Computed values

ordered Si<sub>1.5</sub>Ge<sub>0.5</sub>C [No. 44]; MACE-MPA-0 (machine-learned potential); formation energy per atom 0.13 eV per atom
niobium phosphide (NbP) [No. 109], Ti<sub>Nb</sub> defect, 1 out of 18; revTPSS (remark: doubtful: it includes the strain energy of another functional's geometry); substitutional energy -0.12 eV
wolframite-type scandium tantalate(001) surface, slab thickness = 5.1 Å; HSE03; ionization potential 7.69 eV
Zr3CN [R-3], (0001) surface, 5.3 Å film; DFT-PBEsol; E<sub>vac</sub> − E<sub>F</sub> 4.51 eV
CoNi<sub>2</sub>Si<sub>6</sub>(100) surface [No. 71], slab thickness = 3.8 Å; DFT-PBE; E<sub>surf</sub> 1.37 J/m²
Si6GeC5 [P31m], neutral Si-on-C antisite (site 1 of 2), 36-atom cell; DFT-PBE; avg. 1NN radial relaxation around the defect (+ outward, − inward) 0.265 Å; largest displacement of a host atom 0.290 Å
FePtGeSi(100) surface [No. 4], slab thickness = 4.7 Å; MACE-MPA-0 (machine-learned potential); E<sub>surf</sub> 0.98 J/m²
TiNiSi2 [P4/mmm], neutral Ti vacancy, 32-atom cell, from the pure elements; DFT-PBE (remark: doubtful: it includes the strain energy of another functional's geometry); formation energy E<sub>f</sub> 1.29 eV